DFT results

Crystal; Symmetry; Case; Functional; Remark; Result; experimental value
stibnite Sb2S3; Pnma; -; HSE06; -; "calculated largest spacing between adjacent energy levels near the Fermi level 1.829 eV; calculated energy gap between occupied and unoccupied states 1.829 eV"; band gap 1.62 eV
orthorhombic Al1 Cu1 Ni1 Ti1; #44; -; r²SCAN; -; "lattice parameter a 4.179 Å; lattice constant b 4.179 Å; unit-cell parameter c 5.906 Å; calculated density 6.346 g/cm^3; ⟨dNN⟩ 2.558 Å; average distance from Ti to its 8 nearest neighbors 2.559 Å"; -
Au2 Mg1 Sc1; -; (110)-oriented film, about 9 Å thick, with zinc in place of the outermost gold; GGA-PBEsol; -; density of states within about 0.2 eV of the Fermi energy 0.694 states/eV per atom; -
monoclinic Mg3 Sc1 Zr2; #12; zirconium-site hafnium (next to 3 Mg, 3 Sc and 6 Zr), 1 in every 12 substituted; r2SCAN+SOC; -; density of states within about 0.4 eV of the Fermi energy 0.871 states/eV per atom; -
trigonal Pt2 S8 Sn1 Ti1; #156; neutral platinum-site vacancy (site 2 of 2), relative to the pure elements, supercell of 36 atoms; r²SCAN; doubtful: it includes the strain energy of another functional's geometry; E_form 5.10 eV; -
O4 Pt1 Sn1; -; neutral tin-site vacancy in a sheet, 36 atoms/cell; HSE06; -; ionization energy 8.32 eV; -
tetragonal Ag12 Cu1 In3; #123; neutral silver-site vacancy (site 4 of 5), relative to the pure elements, supercell of 32 atoms; GGA-PBEsol; -; E_form 0.82 eV; -
cubic Ca2 F1 N1; #227; (001) slab, slab thickness = 12.3 Å; r²SCAN; -; conduction band minimum below the vacuum level 1.31 eV; -
Al1 Ca1 Pt1; -; (100)-oriented film, about 7 Å thick, with tin in place of the outermost aluminum; HSE06; -; workfunction 4.03 eV; -
trigonal Al1 Co2 Ge2; #164; neutral cobalt-site vacancy, relative to the pure elements, supercell of 30 atoms; SevenNet-l3i5 (machine-learned potential); -; E_form 0.53 eV; -
hexagonal Co3 N1; #182; nitrogen-site oxygen, 1 in every 6 substituted; r²SCAN; doubtful; substitutional energy -1.25 eV; -
Nb6WRh; I4/mmm; -; r²SCAN; -; density of states within about 0.4 eV of the Fermi energy 0.745 states/eV per atom; -